| Compound | Space group | System | Theory | Result |
|---|---|---|---|---|
| zinc-blende AlP | F-43m, no. 216 | H on the P site, defect charge +2, H relaxes away from the ideal site | HSE06 | interatomic distance from H to each of its 2 nearest Al among the neighbours of H and of its original site 1.93 Å; H–Al stretching force constant for the 2 nearest Al atoms among the neighbors of H and of its initial site 0.1 eV/Å²; H–Al distance (3rd to 4th nearest Al among the neighbors of H and of its initial site) 3.47 Å; radial force constant for the 3rd to 4th shortest H–Al contacts (counting Al atoms neighbouring H or its unrelaxed site) -0.3 eV/Å² |
| α-Al2O3 | R-3c, no. 167 | H in an interstitial position, charge state +1 | PBEsol | H–Al distance (3rd nearest Al atom) 2.34 Å; H–Al bond-stretching force constant k (3rd closest Al atom) 2.3 eV/Å² |